DFT results

HSE06 gives YTa2Rh3 (P4/mmm) a min. optical phonon freq. at Γ (imag. as negative) of 56.60 cm^-1.
N12 predicts that stannite Cu2HgSnSe4 (I-42m) (+1.5% uniaxial strain along [110]) (remark: without LO-TO splitting) has a maximum zone-center phonon frequency (no LO-TO splitting) of 224 cm^-1.
RS-DDH gives NiRe2O8 (P-3m1) (+3% biaxial strain in the (0001) plane) a total magnetic moment per atom of 0.2 μB/atom.
HSE06 predicts that Pb3S4Sr (R-3m) (+1% uniaxial strain along [1-100], other dimensions held) has a theoretical band gap of 1.5 eV.